Compound, Space group, Case, Method, Remark, Result
Co3Te8, "R-3, rhombohedral", (01-12) facet, r²SCAN, -, workfunction 4.80 eV
Co5SiB2, "I4/mcm, tetragonal", -, r²SCAN, the magnetic order is undecided, net magnetization 0.68 μB per atom
Dy2Te5O13, "P-1, triclinic", -, r²SCAN+rVV10, -, modulus of elasticity in shear 33 GPa; Young's modulus 81 GPa
stannite-type Cu2ZnSiTe4, -, Se interstitial, "the study of a defect (r²SCAN+rVV10, against HSE06's band edges)", -, ΔH_f of the defect at E_F = E_VBM + E_g/2 in its most favorable growth limit 2.34 eV; midgap interstitial formation energy E_form relative to the elemental phase 1.60 eV
KSb2Se4, "P-1, triclinic", -, an optimally tuned hybrid with spin-orbit coupling, -, calculated band gap 1.77 eV
kyawthuite (BiSbO4), "C2/c, monoclinic", (111) facet, r²SCAN, -, surface energy γ 0.93 J/m^2
CaLa5Se8, "I-4, tetragonal", -, r²SCAN+rVV10, -, bulk modulus B_0 66 GPa
Cu2CdSnSe3S, "Cm, monoclinic", -, HSE06, -, mean atomic volume 24.0 Å³/atom
BaRh5As3, "Cmcm, orthorhombic", -, r²SCAN, -, E_f -0.68 eV/atom
CaIn2Se4, "Fddd, orthorhombic", (211) facet, r²SCAN+rVV10, -, surface energy γ 0.50 J/m^2
PbAc4Te3, "I4/mmm, tetragonal", -, r²SCAN+rVV10, -, net magnetization 0.00 μB per atom
GeSe3, "P21/m, monoclinic", -, r²SCAN+rVV10, -, net magnetization 0.00 μB per atom